crystal; space group; case; theory; remark; result
Nb1 O5 V1; Cm; -; GGA-PBEsol; doubtful; maximum distance from Nb to its first-shell neighbors 2.197 Å
Al5 Co4 Nb1 Ti2; Pm; (100) in-plane biaxial strain of -0.75%; GGA-PBEsol; -; "maximum distance from Nb to its first-shell neighbors 2.745 Å; strain perpendicular to the (100) plane 0.698 %"
Nb1 O4 Y1; Cmmm; 12 GPa; r²SCAN; -; "maximum distance from Nb to its first-shell neighbors 2.026 Å; ΔV/V -5.680 %"
ordered NbAs0.25P0.75; C2; (001) in-plane biaxial strain of +1%; GGA-PBE; -; "maximum distance from Nb to its first-shell neighbors 2.612 Å; strain perpendicular to the (001) plane -0.411 %"
HfTaNb2N4; Pmm2; -; LDA; -; maximum distance from Nb to its first-shell neighbors 2.210 Å
Nb2MoVO8; Pm; -1% uniaxial strain along [100]; GGA-PBEsol; -; "maximum distance from Nb to its first-shell neighbors 2.068 Å; ⟨ε⊥⟩ 0.397 %"
Al1 Nb1 O4; Cmmm; -; GGA-PBE; -; maximum distance from Nb to its first-shell neighbors 1.995 Å
Ti2MoNbRu4; Pmmm; -1.2% biaxial strain in the (100) plane; GGA-PBE; -; "maximum distance from Nb to its first-shell neighbors 3.213 Å; strain perpendicular to the (100) plane 1.101 %"
C1 N1 Nb1 Ta1; Cm; -2.4% uniaxial strain parallel to [100]; GGA-PBE; -; "maximum distance from Nb to its first-shell neighbors 2.284 Å; ⟨ε⊥⟩ 0.711 %"
Hf2 Nb1 O8 Zr1; Pmm2; -; GGA-PBE; -; maximum distance from Nb to its first-shell neighbors 2.047 Å
C1 N5 Nb2 Zr4; Pm; (100) in-plane biaxial strain of +1%; GGA-PBEsol; -; "maximum distance from Nb to its first-shell neighbors 2.292 Å; strain perpendicular to the (100) plane -0.773 %"